compound  space group  system  theory  remark  result
α-quartz SiO2  P3221  F on O's site next to a vacancy of O, net spin 0 μB at charge +1 and 1 μB at charge 0  HISS  such values missed their lab check  E_em^vert (e⁻ capture, initial q = +1) 0.63 eV; E_opt (vertical), electron photoionization to the conduction band from charge 0 5.40 eV; vertical emission energy for radiative hole capture at charge state 0 3.57 eV; E_opt (vertical), hole photoionization to the valence band from charge +1 8.34 eV
tetragonal GeO₂  -  Zn incorporated on the Ge sublattice, net spin 2 μB at charge 0 and 1 μB at charge -1, in a metastable form at charge 0  HISS  a lower electronic state was found; such values missed their lab check  ΔE_rel at q = 0, initial geometry q = -1 1.64 eV; Huang–Rhys factor in charge state 0, starting from the geometry of charge state -1 42; ħω_eff, charge state q = 0, along the 0/-1 configuration coordinate 35 meV; ΔE_rel at q = -1, initial geometry q = 0 1.59 eV; Huang–Rhys factor in charge state -1, starting from the geometry of charge state 0 42; ħω_eff, charge state q = -1, along the 0/-1 configuration coordinate 33 meV